DFT (PBEsol) predicts that rhombohedral Fe3Cd2Si (R-3m) (+2.4% equibiaxial strain in (0001), other strain components zero) (remark: doubtful) has an energy relative to the unstrained cell of 15.10 meV/atom.
DFT-LDA gives tetragonal FeCeGe3 (I4mm) (-2% uniaxial strain parallel to [001]) an energy relative to the unstrained cell of 3.480 meV/atom and a uniaxial stress, positive in tension of -2.722 GPa.
r2SCAN meta-GGA predicts that ZrSiC2 (P3m1) (+2.4% biaxial strain in the (0001) plane, other dimensions held) has an energy relative to the unstrained cell of 16.55 meV/atom and a mean in-plane stress, positive in tension of 7.955 GPa.
r²SCAN+D3(BJ) gives wurtzite BP (+1% (10-10) biaxial strain) an energy relative to the unstrained cell of 3.223 meV/atom and a mean in-plane stress, positive in tension of 4.593 GPa.
GFN1-xTB (tight binding) predicts that SnGeSi (P3m1) (-1% biaxial strain in the (0001) plane) has an energy relative to the unstrained cell of 1.855 meV/atom and a mean in-plane stress, positive in tension of -1.078 GPa.
GFN1-xTB (tight binding) predicts that trigonal Ge3Si (P3m1) (+2% (0001) biaxial strain) has an energy relative to the unstrained cell of 8.697 meV/atom and a mean in-plane stress, positive in tension of 2.815 GPa.
DFT (PBEsol) predicts that triclinic AlInHg2I4 (P1) (+1.5% (001) biaxial strain) has an energy relative to the unstrained cell of 1.140 meV/atom and a mean in-plane stress, positive in tension of 0.340 GPa.
r2SCAN meta-GGA gives wurtzite ZnS (P6_3mc) (+1% (10-10) biaxial strain) an energy relative to the unstrained cell of 1.586 meV/atom and a mean in-plane stress, positive in tension of 1.423 GPa.
PET-MAD-S 1.6+D3(BJ) (machine-learned potential) gives tetragonal HgCuAgGeSe4 (I-4) (-1% (100) biaxial strain) an energy relative to the unstrained cell of 0.677 meV/atom and a mean in-plane stress, positive in tension of -0.463 GPa.
MACE-MPA-0 (machine-learned potential) predicts that thortveitite-type In2Ge2O7 (C2/m) (+3.6% shear strain between [100] and [010]) has an energy relative to the unstrained cell of 2.499 meV/atom and a shear stress of 1.636 GPa.
bond-order (force field) predicts that sphalerite ZnTe (+1.5% uniaxial strain parallel to [111]) has an energy relative to the unstrained cell of 1.297 meV/atom and a uniaxial stress, positive in tension of 1.007 GPa.
optPBE-vdW gives triclinic Bi3AgS6 (P-1) (+0.8% uniaxial strain parallel to [010]) an energy relative to the unstrained cell of 0.305 meV/atom and a uniaxial stress, positive in tension of 0.484 GPa.